## IrCo3 (Cmc21), (110) surface, 4.4 Å film
PBE results
mean distance to the nearest neighbour: 2.445 Å
distance between the film's outermost nuclei: 3.044 Å
shortest distance between two atoms: 2.435 Å

## SrCd2As2 (P-3m1, #164), (0001) surface, 14.7 Å thin film
PBEsol results
mean distance to the nearest neighbour: 2.756 Å
distance between the film's outermost nuclei: 12.31 Å
shortest distance between two atoms: 2.614 Å

## CdSnS2 (R3m), sheet, 3 layers
r2SCAN+D3(BJ) results
mean distance to the nearest neighbour: 2.541 Å
height between the outermost atoms: 20.23 Å
mean spacing of the layers: 7.713 Å

## thortveitite-type Cd2As2O7, (110) surface, 10.9 Å thin film
PBEsol results
mean distance to the nearest neighbour: 1.803 Å
distance between the film's outermost nuclei: 10.02 Å
shortest distance between two atoms: 1.692 Å

## In3PAs2 (Imm2, #44), (010) surface, 12.8 Å thin film
PBEsol results
mean distance to the nearest neighbour: 2.567 Å
distance between the film's outermost nuclei: 11.16 Å
shortest distance between two atoms: 2.520 Å

## W2Mo (Fmmm, #69), (001) surface, 20.2 Å thin film
PBE results
mean distance to the nearest neighbour: 2.716 Å
distance between the film's outermost nuclei: 17.81 Å
shortest distance between two atoms: 2.673 Å

## WMo2C3 (Cm, #8), (010) surface, 7.2 Å thin film
r²SCAN results
mean distance to the nearest neighbour: 2.115 Å
distance between the film's outermost nuclei: 5.659 Å
shortest distance between two atoms: 2.030 Å

## In3Al2GaSe6, sheet
PBE results
mean distance to the nearest neighbour: 2.573 Å
height between the outermost atoms: 5.145 Å
lattice constant a: 6.805 Å
mean distance from Ga to its 4 nearest neighbours: 2.603 Å
mean distance from Al to its 4 nearest neighbours: 2.544 Å

## theta-Al2O3 (C2/m), (100) surface, 11.5 Å film
PBEsol results
mean distance to the nearest neighbour: 1.791 Å
distance between the film's outermost nuclei: 9.616 Å
shortest distance between two atoms: 1.755 Å

## PtPdGeSi (P21/m), (010) surface, 5.4 Å film
PBEsol results
mean distance to the nearest neighbour: 2.411 Å
distance between the film's outermost nuclei: 3.687 Å
shortest distance between two atoms: 2.380 Å

## GeSiO4 (Cmmm), (010) surface, 6.1 Å film
PBEsol results
mean distance to the nearest neighbour: 1.787 Å
distance between the film's outermost nuclei: 5.622 Å
shortest distance between two atoms: 1.697 Å

## Ta2AsP (Imm2), (100) surface, 6.7 Å film
PBEsol results
mean distance to the nearest neighbour: 2.475 Å
distance between the film's outermost nuclei: 5.367 Å
shortest distance between two atoms: 2.363 Å

## 2H-MoTe2 (P63/mmc, #194), 2D sheet, N = 3 layers
rev-vdW-DF2 results
mean distance to the nearest neighbour: 2.730 Å
height between the outermost atoms: 17.70 Å
mean spacing of the layers: 7.034 Å

## fcc Rh, (111) surface, 11.1 Å thin film
PBE results
mean distance to the nearest neighbour: 2.681 Å
distance between the film's outermost nuclei: 8.758 Å
shortest distance between two atoms: 2.675 Å

## AlGa5As6 (Cm, #8), (010) surface, 18.3 Å thin film
PBE results
mean distance to the nearest neighbour: 2.483 Å
distance between the film's outermost nuclei: 16.78 Å
shortest distance between two atoms: 2.463 Å

## InTe (C2/m, #12), (010) surface, 4.5 Å thin film
PBEsol results
mean distance to the nearest neighbour: 2.829 Å
distance between the film's outermost nuclei: 3.470 Å
shortest distance between two atoms: 2.809 Å